Computed values

Q: What does SCAN give for a neutral Y-on-Ru antisite in YRu2Si2 in I4/mmm (25-atom cell)?
A: The density of states within about 0.4 eV of the Fermi energy is 0.501 states/eV per atom.

Q: What does vdW-DF-C09 give for a neutral N vacancy (next to 3 Hf and 3 Zr) in HfZrN2 in P-3m1 (32-atom cell)?
A: The density of states within about 0.4 eV of the Fermi energy is 0.307 states/eV per atom.